Computed values

According to MEAM (force field), CoFe(110) surface in Pm-3m (7.9 Å film) has a surface energy of 2.46 J/m2.
At the r²SCAN+D3(BJ) level, Mo3Zn2N(001) surface in P4132 (5.0 Å film) shows a surface energy of 2.93 J/m2.
At the PBEsol level, Sc2Fe2CSn2(010) surface in C2/m (6.7 Å film) shows a surface energy of 1.66 J/m2.
At the optB88-vdW level, CoNi5(100) surface in Cmmm (10.4 Å film) (remark: doubtful: it includes the strain energy of another functional's geometry) shows a surface energy of 2.78 J/m2.
At the PBEsol level, FeIr2Pd(11-20) surface in R3m (5.4 Å film) shows a surface energy of 2.81 J/m2.
According to vdW-DF2, Ru4Ir4Co(100) surface in I4/mmm (8.0 Å film) (remark: doubtful: it includes the strain energy of another functional's geometry) has a surface energy of 2.13 J/m2.
At the PBEsol level, La3BiSe2(10-10) surface in P-3m1 (11.4 Å film) shows a surface energy of 1.07 J/m2.
At the vdW-DF3-opt1 level, Ta2NbCN2(11-20) surface in P3m1 (8.9 Å film) (remark: doubtful: it includes the strain energy of another functional's geometry) shows a surface energy of 3.24 J/m2.
According to optB88-vdW, the (100) surface of Au8Sb in I4/mmm (8.9 Å film) (remark: doubtful: it includes the strain energy of another functional's geometry) has a surface energy of 1.00 J/m2.
At the r²SCAN level, the (11-20) surface of HfZr2TiN4 in P-6m2 (6.2 Å film) shows a surface energy of 2.48 J/m2.
According to BEEF-vdW, Ba4In2O(001) surface in I41/amd (22.8 Å film) (remark: doubtful: it includes the strain energy of another functional's geometry) has a surface energy of 0.48 J/m2.
At the PET-OMat-S (machine-learned potential) level, Heusler GdPd2In(110) surface (7.1 Å film) shows a surface energy of 0.85 J/m2.
According to rVV10, the (100) surface of NpNi2Ge2 in I4/mmm (8.0 Å film) (remark: not the ground state) has a surface energy of 1.48 J/m2.
According to PBEsol, FePt4(100) surface in I4/m (9.2 Å film) has a surface energy of 2.57 J/m2.
At the MACE-MPA-0 (machine-learned potential) level, Mo2AlC(11-20) surface in R3m (9.0 Å film) shows a surface energy of 2.49 J/m2.
According to PBEsol, Na2Li2IrO4(001) surface in C2/m (12.0 Å film) has a surface energy of 0.41 J/m2.
At the vdW-DF3-opt2 level, the (11-20) surface of Cs4HgP2 in R-3m (12.2 Å film) (remark: doubtful: it includes the strain energy of another functional's geometry) shows a surface energy of 0.27 J/m2.
According to HSE06, Ba2Sc2Sb2P(100) surface in I4/mmm (12.3 Å film) (remark: doubtful: it includes the strain energy of another functional's geometry) has a surface energy of 0.63 J/m2.
At the r²SCAN+SOC level, TaNbNi(100) surface in Fddd (5.0 Å film) (remark: doubtful: it includes the strain energy of another functional's geometry) shows a surface energy of 2.61 J/m2.
According to PBEsol, ZrAuIn(11-20) surface in P63mc (11.4 Å film) has a surface energy of 1.67 J/m2.
At the PBEsol level, the (11-20) surface of Ga4AlPSb4 in R3m (4.2 Å film) shows a surface energy of 0.46 J/m2.
According to r²SCAN, Np2Ni2In(100) surface in P4/mbm (10.5 Å film) (remark: not the ground state; doubtful: it includes the strain energy of another functional's geometry) has a surface energy of 1.52 J/m2.
At the optB86b-vdW level, CdSnAsSb(11-20) surface in R3m (8.9 Å film) (remark: doubtful: it includes the strain energy of another functional's geometry) shows a surface energy of 0.55 J/m2.
At the vdW-DF3-opt1 level, La3Ag3In(010) surface in P-1 (11.2 Å film) (remark: doubtful: it includes the strain energy of another functional's geometry) shows a surface energy of 0.85 J/m2.